First-principles data

CH3CO(ads) on Pt(111) / rev-vdW-DF2 / smallest bond length between C of the adsorbate and Pt of the surface 1.96 Å / smallest bond length between O of the adsorbate and Pt of the surface 2.25 Å / C–H bond distance in the adsorbate 1.10 Å / d(C–C) in the adsorbate 1.50 Å / C–O bond distance in the adsorbate 1.24 Å